Calculated properties

formula & symmetry & case & method & calculated band gap [eV] \\
\hline
Sc2SSe2 & Immm & - & HSE06 hybrid DFT & 1.25 \\
Hg$_4$S$_3$Te & R3m & in the Cd$_4$S$_3$Te lattice & HSE06 hybrid DFT & 0.00 \\
ZrOTe & P4/nmm & - & HISS+SOC & 1.36 \\
RbCsPtC$_2$ & P3m1 & - & evGW0@r2SCAN & 1.88 \\
HZO (HfZrO$_4$) & P2$_1$/m & - & HSE06 hybrid DFT & 6.14 \\
Zr$_2$ZnAl$_3$ & R-3m & - & DFT-LDA & 0.00 \\
Ru$_2$Al$_7$ & P-31m & - & optB88-vdW & 0.00 \\
KRbMg2P2 & P4mm & - & N12-SX & 2.41 \\
Zr$_2$SiGeO$_8$ & I-4m2 & biaxially strained by +2% in the (110) plane, cell otherwise fixed & r2SCAN meta-GGA & 4.95 \\
SnPtS4 & P-3m1 & +4.5% uniaxial strain along [1-100] & SCAN0 & 2.06 \\
Li$_2$PbGeTeS$_2$Se & Cm & - & DD-r2SCANH & 2.50 \\
MgTiAuAg & F-43m & - & HSE06 hybrid DFT & 0.00 \\